Task: estimate the DFT (r2SCAN) result for the neutral Vac_C defect (next to 2 Ta, 2 V and 2 W) in C₈Ta₅VW₂ (Cm) (48-atom cell).
Answer: average DOS within approximately ±0.4 eV of the Fermi level 0.372 states/eV per atom

Q: What does DFT-PBEsol give for a (001)-cut slab of Ag₄Cu (about 11 Å thick ({103} on the underlying tetragonal axes), with Au for the outermost Ag)?
A: The average DOS within approximately ±0.2 eV of the Fermi level is 0.292 states/eV per atom.

Task: estimate the MACE-MPA-0 (machine-learned potential) result for Mg2VO4 (Fd-3m).
Answer: volume 10.8 Å3/atom

Task: estimate the DFT-PBEsol result for BaAuP (P-3m1).
Answer: average DOS within approximately ±0.4 eV of the Fermi level 0.189 states/eV per atom

Q: What does hybrid DFT (HSE06) give for Ruddlesden-Popper strontium orthotitanate (100) (I4/mmm) (5.8 Å film)?
A: The average nearest-neighbor distance ⟨dNN⟩ is 2.084 angstrom, the distance between the top and bottom atomic planes of the slab is 4.040 angstrom and the min. internuclear distance is 1.854 angstrom.

Q: What does HISS give for Fe substituting for Pd (site 2 of 3) in PdSe (P42/m) (1 in 16)?
A: The total magnetic moment per cell is 2 Bohr magnetons and the largest single-site spin moment (m_max) is 2.083 Bohr magnetons.

Task: estimate the DFT-PBEsol result for the Bi_Zn defect in wurtzite zinc telluride (1 in 18).
Answer: ΔE_sub 2.36 eV

Task: estimate the HSEsol result for CoNiSi₂Yb (F222) (remark: doubtful).
Answer: average DOS within approximately ±0.4 eV of the Fermi level 0.434 states/eV per atom